First-principles data

When the (10-10) surface of Cd5ZnS2Se4 in P31m (18.9 Å film) is calculated with r2SCAN meta-GGA, the mean distance to the nearest neighbour is 2.496 Å, the distance between the film's outermost nuclei is 17.15 Å and the shortest distance between two atoms is 2.430 Å.
When P substituting for N (PN) (site 2 of 2) in Ta5CN4 in P-6m2, hexagonal (1/16 substitution) is calculated with HISS, the density of states within about 0.4 eV of the Fermi level is 0.212 states/eV per atom.
We ran DFT (PBEsol) on Ti2VC2 in C2/m, monoclinic and found that its bulk modulus is 204 GPa.
We ran HSE06 hybrid DFT on a (110)-oriented surface of Ti4Nb3 in I4/mmm, tetragonal (4.6 Å thick film) (remark: doubtful: it includes the strain energy of another functional's geometry) and found that its surface energy is 2.0 J/m2.
When Mg substituting for Ti (MgTi) (site 2 of 2) in Ni3Ti-type TiPd3 (1/12 substitution) is calculated with DFT (PBEsol) (remark: doubtful), the substitution energy is -0.1 eV.
We ran PBEsol+SOC on a (100)-oriented surface of Co2NiAl in I-4m2, tetragonal (3.6 Å thick film) and found that its work function is 4.7 eV.
We ran r2SCAN meta-GGA on Zn substituting for Al (ZnAl) (site 4 of 4) in In2GaAl4P7 in Cm, monoclinic (1/8 substitution) and found that its lattice constant a is 17.30 Å, its lattice constant b is 3.917 Å, its lattice constant c is 9.708 Å, its mean distance from the doped site to its 4 nearest neighbours is 2.374 Å and its change in volume per atom is -0.263 %.
We ran DFT-LDA on neutral N at an interstitial site (N_i) in LaScGa6 in P4/mmm, tetragonal (periodic cell with 32 atoms) and found that its density of states within about 0.4 eV of the Fermi level is 0.434 states/eV per atom.
When a (100)-oriented surface of BaPtGa3 in I4mm, tetragonal (13.4 Å thick film) is calculated with r2SCAN-L, the work function is 3.4 eV.
We ran r2SCAN meta-GGA on the (100) surface of HfGaAl in P4/nmm (3.8 Å film) and found that its surface energy is 1.7 J/m2.
We ran r2SCAN+D3(BJ) on Bi3SbSe2Te4 in Cm, monoclinic and found that its volume is 32 Å³/atom.
We ran PET-OMat-S (machine-learned potential) on a (100)-oriented surface of LaAuN in P4/nmm, tetragonal (9.1 Å thick film) and found that its surface energy is 1.1 J/m2.
When Ru2Ge3 in I4/mmm, tetragonal is calculated with DFT (PBEsol), the magnetic moment is 0.2 μB/atom.
When the (001) surface of WPt8 in I4/mmm (3.9 Å film) is calculated with WC, the density of states within about 0.2 eV of the Fermi level is 0.920 states/eV per atom.
We ran HSE06 hybrid DFT on a (110)-oriented surface of ZrPd4Zn5 in P4/mmm, tetragonal (4.3 Å thick film) and found that its theoretical band gap is 0.0 eV.
When a neutral Mo-on-Co antisite (MoCo) (site 2 of 2) in MoRu4Co3 in Cmm2, orthorhombic (32-atom cell, chemical potentials of the pure elements) is calculated with DFT (PBEsol), the formation energy is -0.5 eV.
We ran r2SCAN meta-GGA on MnZn3Te4 in P-42m, tetragonal and found that its largest spin moment on one atom is 4.477 μB.
When Cd substituting for Al (CdAl) in Sr3Al2Si2 in C2/m, monoclinic (1/10 substitution) is calculated with r2SCAN meta-GGA, the lattice constant a is 6.430 Å, the lattice constant b is 19.25 Å, the lattice constant c is 4.231 Å, the mean distance from the doped site to its 3 nearest neighbours is 2.637 Å and the change in volume per atom is 0.728 %.
When a (100)-oriented surface of W2Mo in I4/mmm, tetragonal (11.0 Å thick film) is calculated with PET-OMAD-S (machine-learned potential), the surface energy is 4.1 J/m2.
We ran HSE06 hybrid DFT on Ga substituting for Al (GaAl) (next to 6 Ag and 4 Al) in YAg7Al5 in C2, monoclinic (1/10 substitution) and found that its density of states within about 0.4 eV of the Fermi level is 0.245 states/eV per atom.
We ran HSE06 hybrid DFT on RhPt8Pd2 in C2/m, monoclinic and found that its density of states within about 0.4 eV of the Fermi level is 1.185 states/eV per atom.
When a (010)-oriented surface of Pd2Au3Sn2 in C2/m, monoclinic (8.7 Å thick film) is calculated with r2SCAN meta-GGA, the work function is 4.7 eV.
We ran HSE06 hybrid DFT on a (11-20)-oriented surface of ZnAlPS in R3m, rhombohedral (5.7 Å thick film) and found that its mean distance to the nearest neighbour is 2.286 Å, its distance between the film's outermost nuclei is 4.252 Å and its shortest distance between two atoms is 2.226 Å.
When Hf substituting for Sc (HfSc) in YSc2N3 in P-3m1, trigonal (1/8 substitution) is calculated with PET-OMat-S (machine-learned potential), the substitution energy is -0.6 eV.
We ran DFT (PBEsol) on a (11-20)-oriented surface of Co2PdNi5 in R3m, rhombohedral (6.3 Å thick film) and found that its mean distance to the nearest neighbour is 2.365 Å, its distance between the film's outermost nuclei is 5.572 Å and its shortest distance between two atoms is 2.316 Å.
We ran GW (G₀W₀@HSE06) on Ca2GeO4 in Fddd, orthorhombic and found that its theoretical widest gap near the Fermi level is 6.337 eV and its theoretical gap between filled and empty levels is 6.337 eV.
We ran rMS-RPBEl on Cd substituting for Nb (CdNb) (5-fold site) in tetragonal Nb4N3 (1/20 substitution) and found that its density of states within about 0.4 eV of the Fermi level is 0.394 states/eV per atom.
When a neutral Mo-on-W antisite (MoW) (site 3 of 3) in TaW5Mo4 in P4/mmm, tetragonal (40-atom cell, chemical potentials of the pure elements) is calculated with TM (remark: doubtful: it includes the strain energy of another functional's geometry), the formation energy is 0.0 eV.
We ran DFT (PBEsol) on a neutral Sc monovacancy (VSc) (12-fold site) in Sc5NCl8 in C2/m, monoclinic (periodic cell with 28 atoms) and found that its theoretical widest gap near the Fermi level is 2.287 eV and its theoretical gap between filled and empty levels is 0.000 eV.
We ran HISS on a film, in (11-20) orientation, of FrLuS2 (thickness ≈ 8 Å, indices referred to the ordered cell, K substituted for the outermost Fr) and found that its theoretical smallest direct gap is 3.566 eV.
We ran DFT (PBEsol) on F substituting for O (FO) (site 5 of 6) in Sr4Hf3TiO12 in P-1, triclinic (1/24 substitution) and found that its lattice constant a is 5.699 Å, its lattice constant b is 5.708 Å, its lattice constant c is 8.075 Å, its mean distance from the doped site to its 2 nearest neighbours is 2.207 Å and its change in volume per atom is 0.598 %.
We ran DFT (PBEsol) on the (001) surface of Sr2La2O5 in Cmce (10.2 Å film) and found that its surface energy is 1.3 J/m2.